DFT results

Calculations on the reaction In(CH3)3(g) → In(CH3)2* + CH3* (dissociative adsorption) at two bonded surface atoms (bare Si and bare Si) on otherwise H-covered Si(110) (1.25 nm² cell) with r2SCAN+rVV10 (remark: this method missed its lab check on barriers; no saddle was found; the barrier from the intact adsorbed state is unknown) yield an activation energy from the start of the reaction path of 0.00 eV.
Calculations on the reaction Sn-O-H* + HfCl4 → Sn-O-HfCl3* + HCl (next cycle's ligand exchange; following O-H* + SnCl4 → O-SnCl3* + HCl and then O-SnCl3* + H2O → O-SnCl2(OH)* + HCl and then O-SnCl2(OH)* + H2O → O-SnCl(OH)2* + HCl and then O-SnCl(OH)2* + H2O → O-Sn(OH)3* + HCl; the grafted Sn is bonded to one O and one OH of the surface) on α-cristobalite SiO<sub>2</sub>(101) surface with a single-silanol density of 4.9 nm⁻² (1.63 nm² surface cell) with RPBE//r2SCAN+rVV10 (remark: r2SCAN+rVV10 missed its lab check on barriers; a lower path may exist) yield an activation barrier from the adsorbed state of 1.05 eV, a ΔE<sub>TS</sub> with reactants at infinite separation as reference of 0.57 eV, a reverse barrier from the adsorbed products of 0.04 eV and an overall barrier height, largest energy difference between any state and a later, higher one, counting desorption of 1.05 eV.
With RPBE//r2SCAN+rVV10, we obtain for the etch step (*C)2SiF2 + HF(g) → (*C)SiF3 + *CH (HF breaking the Si-C back bond; once the site has reacted with 1 HF) on SiC (4H polytype, (0001) surface, each top Si singly H-terminated) (0.98 nm² surface cell) (remark: r2SCAN+rVV10 missed its lab check on barriers; on the hexagonally stacked one of this polytype's two terraces) an energy barrier from the adsorbed reactants to the transition state of 2.41 eV and a saddle-point energy relative to the separated-reactant asymptote of 2.37 eV.
Calculations on the reaction SiH2Cl2 → SiH2Cl* + Cl* (opening one of the surface's Si-Ge bonds) on Cl-terminated Si<sub>0.5</sub>Ge<sub>0.5</sub>(100)-(2×1) (one Cl per dimer atom) (1.22 nm² supercell) with optB88-vdW//r2SCAN+rVV10 (remark: r2SCAN+rVV10 missed its lab check on barriers; a lower path may exist; one random arrangement of the alloy) yield an E<sub>a</sub> from the adsorbed state of 2.26 eV and a ΔE‡ relative to the separated reactants of 1.92 eV.
With rev-vdW-DF2//r2SCAN+rVV10, we obtain for the reaction OH* + OctSH → C8H17S* + H2O (OctSH = 1-octanethiol) on amorphous Al<sub>2</sub>O<sub>3</sub> with 7.2×10¹⁴ OH/cm² (2.22 nm² supercell) (remark: r2SCAN+rVV10 missed its lab check on barriers; a lower path may exist; one patch of a glass that a learned potential made; the slab has a lower form) an E<sub>a</sub> from the adsorbed state of 1.08 eV and a ΔE‡ relative to the separated reactants of -0.08 eV.
Calculations on the reaction O-H* + Ru(PhEt)(Et-chd) → O-Ru(Et-chd)(PhEt·H)* (Ru(PhEt)(Et-chd) = (1-ethyl-1,4-cyclohexadiene)(ethylbenzene)ruthenium) on (0001) surface of β-Si<sub>3</sub>N<sub>4</sub> with 6.0 OH and 6.0 NH groups per square nanometre (1.50 nm² supercell) with optB88-vdW//r2SCAN+rVV10 (remark: r2SCAN+rVV10 missed its lab check on barriers; a lower path may exist; the slab has a lower form) yield an E<sub>a</sub> from the adsorbed state of 1.26 eV and a ΔE‡ relative to the separated reactants of 0.21 eV.
With r2SCAN+rVV10, we obtain for the reaction AsH3 → AsH2* + H* (with the H going to the surface's O) on amorphous HfO<sub>2</sub> with 6.7×10¹⁴ OH/cm² (1.19 nm² supercell) (remark: this method missed its lab check on barriers; one patch of a glass that a learned potential made; other bonds change too) an E<sub>a</sub> from the adsorbed state of 0.75 eV and a ΔE‡ relative to the separated reactants of 0.22 eV.
With optB88-vdW//r2SCAN+rVV10, we obtain for the reaction InCp → C5H4In* + H* (by C-H scission; InCp = (cyclopentadienyl)indium) on clean Mo(110) surface (1.12 nm² supercell) (remark: r2SCAN+rVV10 missed its lab check on barriers; a higher saddle may lie on the way; the adsorbed molecule has a nearly broken bond) an E<sub>a</sub> from the adsorbed state of 0.42 eV.